Simulation summary

HSE06 run on RuGaCl6 (R-3, no. 148) finished: elastic constant C44 = 36.99 GPa, largest spin moment on one atom = 0.804 μB, Poisson's ratio (Hill average) = 0.226, longitudinal speed of sound in a polycrystal = 4.614 km/s, transverse speed of sound in a polycrystal = 2.747 km/s, elastic Debye temperature = 328.1 K
MACE-MPA-0 (machine-learned potential) run on WFe3Ni4 (I4/mmm) finished: elastic constant C44 = 139.5 GPa, Poisson's ratio (Hill average) = 0.279, longitudinal speed of sound in a polycrystal = 5.890 km/s, transverse speed of sound in a polycrystal = 3.260 km/s, elastic Debye temperature = 476.8 K
PET-OMAD-S (machine-learned potential) run on BaPd2Si (P63/mmc, no. 194) finished: elastic constant C44 = 13.14 GPa, Poisson's ratio (Hill average) = 0.357, longitudinal speed of sound in a polycrystal = 3.660 km/s, transverse speed of sound in a polycrystal = 1.728 km/s, elastic Debye temperature = 206.2 K
WC run on CsCl-type HfRu finished: elastic constant C44 = 86.64 GPa, Poisson's ratio (Hill average) = 0.292, longitudinal speed of sound in a polycrystal = 5.066 km/s, transverse speed of sound in a polycrystal = 2.746 km/s, elastic Debye temperature = 357.7 K
SevenNet-0 (machine-learned potential) run on Mg7S3Te4 (R3m, no. 160) finished: elastic constant C44 = 12.79 GPa, Poisson's ratio (Hill average) = 0.333, longitudinal speed of sound in a polycrystal = 4.347 km/s, transverse speed of sound in a polycrystal = 2.175 km/s, elastic Debye temperature = 235.9 K
PET-OMAD-S (machine-learned potential) run on In2AlSbAs2 (P-3m1) finished: elastic constant C44 = 35.00 GPa, Poisson's ratio (Hill average) = 0.332, longitudinal speed of sound in a polycrystal = 3.848 km/s, transverse speed of sound in a polycrystal = 1.931 km/s, elastic Debye temperature = 228.1 K
MACE-MPA-0 (machine-learned potential) run on CoNi3Cu4 (R3m) finished: elastic constant C44 = 57.71 GPa, Poisson's ratio (Hill average) = 0.310, longitudinal speed of sound in a polycrystal = 5.401 km/s, transverse speed of sound in a polycrystal = 2.834 km/s, elastic Debye temperature = 419.6 K
PET-OMat-S (machine-learned potential) run on V5RhSi2 (P-4m2, no. 115) finished: elastic constant C44 = 92.19 GPa, Poisson's ratio (Hill average) = 0.280, longitudinal speed of sound in a polycrystal = 7.013 km/s, transverse speed of sound in a polycrystal = 3.876 km/s, elastic Debye temperature = 545.9 K
PBEsol run on TaRu3 (Pm-3m, no. 221), lattice parameters set to VRu3 values finished: elastic constant C44 = 248.0 GPa, Poisson's ratio (Hill average) = 0.310, longitudinal speed of sound in a polycrystal = 6.621 km/s, transverse speed of sound in a polycrystal = 3.475 km/s, elastic Debye temperature = 488.7 K
MACE-MPA-0 (machine-learned potential) run on Ti2WMn3 (P4/mmm, no. 123) finished: elastic constant C44 = 71.29 GPa, Poisson's ratio (Hill average) = 0.325, longitudinal speed of sound in a polycrystal = 6.092 km/s, transverse speed of sound in a polycrystal = 3.103 km/s, elastic Debye temperature = 436.9 K
SevenNet-0 (machine-learned potential) run on Fe9Co2Ni (P4/mmm, no. 123) finished: elastic constant C44 = 101.5 GPa, Poisson's ratio (Hill average) = 0.397, longitudinal speed of sound in a polycrystal = 5.747 km/s, transverse speed of sound in a polycrystal = 2.379 km/s, elastic Debye temperature = 353.8 K
PET-OMat-S (machine-learned potential) run on Ni5GeSi (P4/mmm, no. 123) finished: elastic constant C44 = 107.0 GPa, Poisson's ratio (Hill average) = 0.315, longitudinal speed of sound in a polycrystal = 6.023 km/s, transverse speed of sound in a polycrystal = 3.128 km/s, elastic Debye temperature = 458.0 K